Simulation summary

orthorhombic NiO in Cmcm, orthorhombic | r2SCAN+U | mass density: 5.83 g/cm3; vs measured: NiO (fcc, Fm-3m): density 6.72 g/cm³
PtIrBr7 in C222 | r2SCAN+rVV10 | mass density: 5.75 g/cm3 | E$_{hull}$ (compound itself excluded from the hull): 14 meV/atom | cohesion energy: 3.01 eV/atom
ScTaO3(SO4) in C2/c | r2SCAN+rVV10 | mass density: 5.04 g/cm3 | cohesion energy: 6.22 eV/atom
LiNiO2 in C2/c | r2SCAN+U | mass density: 4.86 g/cm3; vs measured: LiNiO2 (layered, R-3m): density 4.8 g/cm³ (theoretical (crystallographic) density)